tetragonal CrPd14Te [P4/mmm], neutral Cr-on-Pd antisite (Cr_Pd) (site 2 of 5), 32-atom host supercell
functional: HSE06
N(E) within ~0.4 eV of EF: 0.672 states/eV per atom
spin polarization near EF: 33.07 %
net spin magnetic moment per cell: 9.296 Bohr magnetons
highest spin moment of any atom: 3.691 Bohr magnetons